According to r2SCAN, interstitial N at the coincidence interface of Si-terminated CoSi2(111) with bcc Ta(110) (most favorable interstitial site, one solute per 1.22 nm² of interface, 5:8 coincidence of surface cells, twist angle 24.7°, in-plane strains of 0.5% and -1.5% in Ta) (remark: not checked against measurements; an idealized interface, with no sites tried inside the Ta) has a segregation energy from its most stable form, which pushes one Co off its site into an interstice, in bulk CoSi2 (negative if bound) of -3.53 eV.